First-principles data

With optB88-vdW//rev-vdW-DF2, we obtain for decomposition of surface-bound SiHOC(CH3)(CHC(CH3)(O)) to adsorbed acetylacetonate and adsorbed SiH on platinum (111) (acac: acetylacetonate) (remark: the same calculation in rev-vdW-DF2 missed its lab check) an activation energy from the adsorbed reactant of 0.95 eV.
Calculations on CH3CHCH2 on Rh(100) with optB88-vdW//rev-vdW-DF2 (remark: the same calculation in rev-vdW-DF2 missed its lab check) yield an energy of adsorption (negative = exothermic) of -1.41 eV and an energy of formation from CH4(g) and H2(g) of 1.39 eV.
With PBEsol on HSE06 geometries, we obtain for a complex of Mg on the Hf site and Y on the Hf site in HZO (HfZrO4) in Pc, #7 (polar orthorhombic phase, Hf and Zr in alternate (001) planes, charge 0, spin 1/2, about C1 symmetry, nucleus: Mg with 6 O at 1.98 to 2.32 Å, part of the defect, 3.04 Å from the atom with the most spin) (remark: a lower, rearranged state exists; the isotropic part lacks core polarization) a ²⁵Mg isotropic hyperfine coupling constant of 0.25 MHz and a ²⁵Mg axial hyperfine parameter b (A∥ = a + 2b) of -0.10 MHz.
Calculations on a Ga atom (bonded to 5 O; 3.81 Å from the defect) at an O vacancy holding one H (charge -1; as H on metal; the missing O was bonded to 3 Ga; nearest metals Ga at 1.4 Å, Ga at 1.9 Å, Ga at 2.0 Å, Ga at 3.2 Å and Ga at 3.5 Å) in amorphous InGaO_x (In/Ga = 1/5) with r2SCAN (remark: not checked against measurements; a learned potential made the glass; metals trap two of the electrons, and in HSE06 such forms are almost never as stable as charge +1; without the cell's charged background, about 0.2 eV higher per unit of positive charge; with the core hole its sign may differ) yield a Ga 1s binding energy shift in the initial-state approximation, relative to the Ga mean in the pristine film of -0.20 eV and an initial-state Ga 1s core-level shift (CLS) from the same atom's binding energy in the pristine structure of -0.17 eV.
Calculations on Y on Al's site next to Y on Al's site in wurtzite AlN in P63mc (charge -1, spin 1/2, about Cs symmetry, nucleus: Al with 4 N at 1.79 to 1.92 Å, 3.28 Å from the atom with the most spin) with PBEsol on HSE06 geometries (remark: the isotropic part lacks core polarization) yield an isotropic ²⁷Al HFCC of 17.4 MHz and an axial part b of the aluminum-27 hyperfine interaction (A∥ = A_iso + 2b) of 0.41 MHz.
With r2SCAN, we obtain for S on O's site next to S on O's site in monoclinic HfO2 in P21/c (charge 0, on the O site with 3 Hf at 2.04 to 2.14 Å) (remark: such values missed their lab check, which had only other elements; the frozen core may make Hf's shifts 10 to 20% too large) a Hf 4f initial-state CLS (binding-energy scale, perfect-crystal reference) of one atom at a distance of 1.9 Å from the defect centre of -0.25 eV, a Hf 4f initial-state CLS (binding-energy scale, perfect-crystal reference) of one atom at a distance of 2.7 Å from the defect centre of 0.05 eV, a Hf 4f initial-state CLS (binding-energy scale, perfect-crystal reference) of one atom at a distance of 2.8 Å from the defect centre of 0.12 eV, a Hf 4f initial-state CLS (binding-energy scale, perfect-crystal reference) of one atom at a distance of 3.0 Å from the defect centre of 0.22 eV, a Hf 4f initial-state CLS (binding-energy scale, perfect-crystal reference) of one atom at a distance of 3.9 Å from the defect centre of -0.05 eV and a Hf 4f initial-state CLS (binding-energy scale, perfect-crystal reference) of one atom at a distance of 4.7 Å from the defect centre of 0.23 eV.
Calculations on interstitial oxygen close to the interface of o-Hf0.5Zr0.5O2(100) with amorphous SiO2 (1.0 Å inside a-SiO2 from interface 2, coordinated by 1 O (q = +2) or by 1 Hf and 1 Si (q = -2)) with HSE06 (remark: one site in one model; a metastable level; includes a wider rearrangement of the stack; this method missed its lab check) yield a (+1/0) charge transition level above the VBM of orthorhombic Hf0.5Zr0.5O2 of 2.83 eV, a depth of the (+1/0) trap level below the conduction band edge of orthorhombic Hf0.5Zr0.5O2 of 2.74 eV, a (+1/0) charge transition level above the a-SiO2 VBM of 3.30 eV and a thermodynamic transition level (+1/0), energy below the conduction band minimum of amorphous SiO2 of 4.17 eV.
With PBEsol, we obtain for the band of the bend of OH bonded to Hf and Si (mixed with the Si-O stretch of OH bonded to Si; one mode per cell) at the reacting site before the step O-H* + O-Hf(OMe)3* → (O)2Hf(OMe)2* + MeOH (earlier: Hf(OMe)4 monomer binds at O-H and loses OMe as MeOH) on amorphous SiO2 with 4.1 OH per nm² (1.5 nm² cell) (remark: not checked against measurements; one small patch, and a learned potential made the glass) an IIR per cell (E ⊥ surface) of 73 km/mol.
With HSE06 ΔSCF on r2SCAN+rVV10 geometries, we obtain for a surface Ge atom (bonded to 3 Ge, and to C of the adsorbate; 0.5 Å below the adsorbate-free surface's top heavy atom) beside intact adsorbed RuCp2 on bare Ge(100) in the p(2×2) buckled-dimer reconstruction (surface coverage 0.78 nm⁻²) (remark: its lab check passed, but had no case like this; partly dissociated, with a bond stretched by over 18%; a 3p hole stands in for the 3d one) a Ge 3d5/2 binding energy (referenced to the vacuum level of the adsorbate-free surface, calibrated to one measured line) of 33.78 eV and a Ge 3d5/2 chemical shift referenced to the substrate's own Ge 3d5/2 line of -0.04 eV.
With HSE06, we obtain for Tc on the Si site in beta-silicon nitride in P6_3/m, #176 (charge -2, spin 1/2, about C1 symmetry, nucleus: Si with 4 N at 1.65 to 1.78 Å, 2.6 Å from the atom with the most spin) (remark: the isotropic part lacks core polarization) a smallest-magnitude principal value of the ²⁹Si hyperfine tensor of -4.16 MHz, an intermediate-magnitude principal value of the ²⁹Si hyperfine tensor of -5.35 MHz and a silicon-29 hyperfine interaction along the principal axis of strongest coupling of -8.28 MHz.
With r2SCAN ΔSCF, we obtain for an O atom (neighbours Ga at 1.85 Å (which has 4 O), Zn at 1.92 Å (5 O), In at 2.17 Å (6 O)) in a-InGaZnO (In:Ga:Zn = 4:1:1) (defect-free, melt-quenched sample 6) (remark: not checked against measurements; a learned potential made the glass) an O 1s core-level binding energy shift relative to the O average in the defect-free film of 0.36 eV.
With HSE06 on r2SCAN geometries, we obtain for a Zn atom (bonded to 4 O; 3.08 Å from the defect) at an O vacancy holding two H (charge +2; as one H on metal and a hydroxyl; the missing O was bonded to 4 Zn; nearest metals Zn at 1.8 Å, Zn at 2.1 Å, Zn at 2.7 Å, Zn at 2.9 Å and Ga at 3.5 Å) in a-InGaZnO (In:Ga:Zn = 1:3:6) (remark: such values missed their lab check; a learned potential made the glass) an electric quadrupole interaction constant C_Q(⁶⁷Zn) of -18.8 MHz.
Calculations on the gas-phase reaction CH3CH2NH2 → C2H4 + NH3 with rev-vdW-DF2//PBE0-D3(BJ) yield a molar reaction enthalpy at 298 K of 61.7 kJ/mol.
Calculations on the reactant complex of the gas-phase abstraction Ru(CH2CHCHCH2)(PhEt) + NH2 → Ru(cyclo[C(CH2CH2)CHCHCHCHCH])(CH2CHCHCH2) + NH3 (doublet; PhEt: ethylbenzene) with ωB97M-V//ωB97X-D3(BJ) (remark: not checked against measurements) yield an enthalpy relative to the separated reactants at 298 K of -18.4 kJ/mol.
Calculations on randomly placed Pd atoms on Co sites in CoSi2 in Fm-3m (12.1 per 100 lattice sites, or 36% of the Co sites) with LDA on PBEsol geometries yield a g(EF), electronic density of states per atom at the Fermi level of 0.27 states/(eV atom).
With PBEsol, we obtain for the band of the umbrella of CH3 bonded to Pt (the higher in wavenumber of 2 such; one mode per cell) at the reacting site after the step Pt(MeCp)Me3 → C9H15Pt* + H* (Pt(MeCp)Me3 dissociates at a C-H bond of the ring's methyl) on bare Ir(111) (1.0 nm² cell) (remark: such values missed their lab check in r2SCAN+rVV10; the product may have lower forms) an ω_harm of 1221 cm⁻¹.